Computed values

compound; space group; method; calculated band gap [eV]
Al5InAs3P3; #156; rev-vdW-DF2; 0.66